rhombohedral Cu2Sc3AlO8 (R-3m) was studied in LAK, where its net magnetic moment equals 0.14 μB/atom.
Within MACE-MPA-0 (machine-learned potential), beta-tin monosulfide (-1% isotropic strain within the (010) plane) is found to have an energy relative to the unstrained cell of 1.449 meV/atom and a mean in-plane stress, positive in tension of -0.911 GPa.
Within rMS-RPBEl, rhombohedral FeCu2Al4 (R-3m) (R-3m-ordered, unlike-pair fraction 50%) (remark: doubtful: the average over energy may be far from the value at the Fermi level itself, and can even change the other way) is found to have a density of states within about 0.4 eV of the Fermi level of 0.412 states/eV per atom.
Within HSEsol, C7F5N (Pc) is found to have a calculated band gap of 4.83 eV.